DFT results

amorphous InGaZnO₄ with 6.9 OH groups/nm², surface In atom (bonded to 4 O; 1.2 Å below the adsorbate-free surface's top heavy atom) beside the adsorbed product of the step O-H* + O-ZnEt* → (O)2Zn* + C2H6 (earlier: ZnEt2 binds at O-H and loses Et as C2H6), areal coverage of 0.86 per square nanometer by PBEsol ΔSCF on r²SCAN+rVV10 geometries (remark: its lab check passed, but had no case like this; one small patch, and a learned potential made the glass; the surface is metastable, as it has a lower form; its calibration, in a metal, may not carry over; the product may have lower forms) → In 3d5/2 binding energy (referenced to the vacuum level of the adsorbate-free surface, calibrated to one measured line) 449.53 eV
hydroxylated monoclinic ZrO2(-111), with 4.5 bridging OH per nm², In atom (bonded to 3 C, and to O of the surface) of intact adsorbed InMe3, coverage 0.75 per nm² by r²SCAN ΔSCF on r²SCAN+rVV10 geometries (remark: its lab check passed, but had no case like this; its calibration, in a metal, may not carry over; a bond of the surface opens) → In 3d5/2 binding energy (referenced to the vacuum level of the adsorbate-free surface, calibrated to one measured line) 448.49 eV